Simulation summary

Crystal	Theory	Result
P2_1/m HfSe3(001) on Pnma CaSc2O4(001)	r²SCAN+rVV10	work of separation (WoS) 0.423 J m-2; shortest distance across the interface 2.78 Å; interfacial dipole shift -0.208 eV
P4mm BaTiO3(100) on I-42d ZnGeAs2(100), lattice match 2	r²SCAN+rVV10	shortest distance across the interface 1.77 Å